Simulation summary

a free-standing Hf0.5Zr0.5O2 slab (parent phase: polar orthorhombic Pca21, orientation: (010), cation layers: 6) (polar axis along c, alternating Hf and Zr planes, 1 H2O adsorbed per 27 Å² surface cell on each side) was studied in r²SCAN+rVV10 (remark: not checked against measurements), where its surface stress along the 5.06 Å cell edge (tensile positive) equals -2.61 N/m, its surface stress component perpendicular to the 5.06 Å axis (positive in tension) equals 0.98 N/m and its magnitude of the surface stress fxy (x along the 5.06 Å cell edge) equals 0.18 N/m.
Within r²SCAN+rVV10, a free-standing ZrO2 slab (parent phase: polar orthorhombic Pca21, orientation: (100), cation layers: 4) (polar c axis, coverage of 2 H2O per 26 Å² on each face) (remark: not checked against measurements) is found to have a surface stress along the 5.06 Å cell edge (tensile positive) of 0.52 N/m, a surface stress component perpendicular to the 5.06 Å axis (positive in tension) of -1.05 N/m and a magnitude of the surface stress fxy (x along the 5.06 Å cell edge) of 1.22 N/m.